Computed values

According to DFT-LDA, Li (Im-3m) (started as I-43d) (remark: doubtful: it includes the strain energy of another functional's geometry) has an energy relative to the bcc structure of 0.55 meV/atom.